First-principles data

FeB-type hafnium monosilicide in Pnma / Eliashberg theory (on r2SCAN's linear response, with PBEsol's spin-orbit correction) / Sommerfeld constant from r2SCAN with any spin-orbit coupling correction included: 0.90 mJ/(mol K²) / anisotropic Eliashberg Tc with the r2SCAN functional (incl. SOC correction, if any): 0.0 K / λe-ph: 0.13 / isotropic Migdal–Eliashberg critical temperature: 0.0 K / λ × mean-squared phonon energy from r2SCAN (SOC correction included, if any): 103 meV² / logarithmic average phonon frequency ω_log in r2SCAN, including any spin-orbit correction: 20.8 meV
AgCd2AlTe4 in I-42m / r2SCAN / G: 15 GPa / modulus of elasticity: 41 GPa
ordered Ta₀.₅Nb₀.₅C in R3̄m, wavelength: 555, thickness: 200 / PBEsol, for the best-conducting or the mean polarisation (remark: above a zero of ε1 at 2.41 eV that is too damped to count) / energy ħω_pl of the lowest plasma resonance (highest-conductivity or mean polarisation): 10.37 eV
CrPdF₆ in P1̄ / Boltzmann equation in the hybrid HSE06 (remark: without scattering by spins) / ratio of maximum to minimum directional lattice thermal conductivity at 300 K from the Boltzmann transport equation with HSE06: 1.67 / phonon thermal conductivity κph in the direction where it is lowest, from the Boltzmann equation with HSE06 at 300 K: 7.10 W m⁻¹ K⁻¹ / directionally averaged HSE06 κL at 300 K: 9.4 W m⁻¹ K⁻¹
Cu₄LaSr₂O₈ in Cmmm / r2SCAN / enthalpy of formation: -1.88 eV/atom
ThPtAl in P-62m, (10-10) surface / r2SCAN / E_vac − EF: 2.94 eV
V8Mo4Cr in C2/m / isotropic Eliashberg theory in r2SCAN / r2SCAN superconducting transition temperature from isotropic Eliashberg theory including any spin-orbit correction: 4.2 K
GaZr₃N in Cmcm / r2SCAN / volume per atom: 17.2 Å^3/atom
Ti₂ScN₂ in C2/m / r2SCAN / volume per atom: 12.1 Å^3/atom
OsRu₂V₅ in I4/mmm / Ziman's formula (on r2SCAN's electron-phonon coupling, with PBEsol's spin-orbit correction) / temperature coefficient of the phonon-limited resistivity at 300 K (r2SCAN, with any spin-orbit correction): 0.393 % per K
germanium(IV) sulfide (GeS₂) in P4₂/nmc / PBEsol, with HSE06's band energies / hole weighted mobility μw (mobility × DOS mass^(3/2)): 180 cm²/(V s) / μp in the basal plane of a uniaxial (tetragonal, trigonal or hexagonal) crystal: 16 cm²/(V s)
InHg₂CuSe₄ in Cm / r2SCAN+rVV10 / phonon mean free path at which the normalized cumulative κL reaches 0.5 (BTE with r2SCAN, T = 300 K): 4.8 nm / 4-phonon to total scattering rate ratio for heat-carrying modes (phonon BTE, r2SCAN, 300 K): 34.4 %
(101)-oriented Ga₂Rh₂Ba surface in Fddd / r2SCAN / surface energy σ: 1.04 J m-2
barium cuprate (BaCuO₂) in Cmcm / Boltzmann equation in r2SCAN+U (remark: without scattering by spins) / ratio of maximum to minimum directional lattice thermal conductivity at 300 K from the Boltzmann transport equation with r2SCAN+U: 1.92 / smallest principal value of the lattice thermal conductivity tensor at 300 K from the Boltzmann transport equation with r²SCAN+U: 4.11 W m⁻¹ K⁻¹ / directionally averaged κL at 300 K (BTE, r2SCAN+U): 5.61 W m⁻¹ K⁻¹ / r2SCAN+U direction-averaged lattice thermal conductivity κL for 20 nm grains at 300 K: 2.38 W m⁻¹ K⁻¹
AlNaGe in P4/nmm / r2SCAN / enthalpy of formation: -0.27 eV/atom
scheelite-type sodium rhenate(VII) / r2SCAN / incompressibility: 32 GPa
ScNaCl₄ in Pbcn / Boltzmann equation in r2SCAN / relative coherence contribution to the lattice thermal conductivity at 300 K (BTE, r2SCAN): 34.32 % / lattice thermal conductivity anisotropy ratio κ_max/κ_min at 300 K (BTE, r2SCAN): 1.75 / r2SCAN BTE phonon thermal conductivity κph in the direction of poorest heat conduction at 300 K: 0.63 W m⁻¹ K⁻¹ / mean phonon Γ/ω at 300 K (r2SCAN BTE): 5.90 % / isotropic average of the lattice thermal conductivity tensor at 300 K (Boltzmann transport, r2SCAN meta-GGA): 0.81 W m⁻¹ K⁻¹ / r²SCAN κl,avg at T = 300 K and grain size d = 20 nm: 0.63 W m⁻¹ K⁻¹
Hf₃MgO in Cmcm / r2SCAN / net magnetic moment μ: 0.00 μB per atom
(100)-oriented SnH₆S₂Cl₆ surface in P2₁3 / r2SCAN+rVV10 / surface energy σ: 0.19 J m-2
TaCu₂RbSe₄ in Ama2 / r2SCAN / largest principal value of the r2SCAN BTE lattice thermal conductivity tensor at 300 K: 0.77 W m⁻¹ K⁻¹
MoBaTeO₅F₂ in P2₁/c / HSE06, with r2SCAN's spin-orbit correction / theoretical bandgap of the photodiode absorber: 3.89 eV
wurtzite-derived Mg2SbN3 in Cmc21, temperature: 300 / HSE06 / HSE06 κph(300 K) along the crystallographic c axis from the Peierls–Boltzmann equation: 48.16 W m⁻¹ K⁻¹
Rh3CuAl2 in P4/mmm / r2SCAN / highest zone-centre vibrational wavenumber excluding the longitudinal-optical (LO) shift: 375 cm^-1 / frequency of the lowest-lying optical mode: 117 cm^-1 / r.m.s. frequency √⟨ω²⟩ of the vibrational modes: 220.2 cm^-1
rosiaite-type lead metaantimonate / r2SCAN / incompressibility: 106 GPa